Sr<sub>3</sub>Lu(BO<sub>3</sub>)<sub>3</sub> (space group R-3, #148) by r2SCAN shifted to the HSE06 gap → ordinary index n<sub>o</sub> at 589 nm (E ⊥ c) 1.74, index of refraction for c-polarized light (589 nm) 1.75
TlFe<sub>2</sub>PdCl<sub>8</sub> (space group C2/m, #12) by r2SCAN+U+rVV10 shifted to the HSE06 gap → n (E ∥ b, λ = 589 nm) 0.26, refractive index at 28° from [001] at a wavelength of 589 nm 2.12, index of refraction at 589 nm along a principal axis tilted 50° from a 2.34
K4YAc3O8 (space group R-3m) by r2SCAN shifted to the HSE06 gap + SOC → ordinary index n<sub>o</sub> at 589 nm (E ⊥ c) 1.89, index of refraction for c-polarized light (589 nm) 1.80
AgCuF<sub>4</sub> (space group C2/c, #15) by r2SCAN shifted to the HSE06 gap → n (E ∥ b, λ = 589 nm) 0.82, refractive index at 20° from [001] at a wavelength of 589 nm 0.57, index of refraction at 589 nm along a principal axis tilted 19° from a 2.26
C15H10Cl3NO2 (space group P-1) by r2SCAN+rVV10 shifted to the HSE06 gap → index of refraction at 589 nm along a principal axis tilted 42° from a 1.69, index of refraction at 589 nm along a principal axis tilted 49° from a 1.95, refractive index at 35° from [001] at a wavelength of 589 nm 2.06
Li<sub>2</sub>PbThSe<sub>4</sub> (space group P2/m, #10) by r2SCAN+rVV10 shifted to the HSE06 gap → principal refractive index at 589 nm (axis close to the bc-plane normal) 2.90, n (E ∥ b, λ = 589 nm) 3.05, refractive index at 6° from [001] at a wavelength of 589 nm 3.11
K<sub>2</sub>Y<sub>2</sub>NpS<sub>6</sub> (space group C2/m, #12) by r2SCAN+rVV10 shifted to the HSE06 gap → index of refraction at 589 nm for light polarized perpendicular to the ab-plane 2.04, RI at 589 nm (along a) 2.23, n (E ∥ b, λ = 589 nm) 2.23
SnSiS<sub>3</sub> (space group P2<sub>1</sub>/c, #14) by r2SCAN+rVV10 shifted to the HSE06 gap → index of refraction at 589 nm along a principal axis tilted 41° from a 2.64, refractive index at 25° from [001] at a wavelength of 589 nm 2.79, n (E ∥ b, λ = 589 nm) 2.92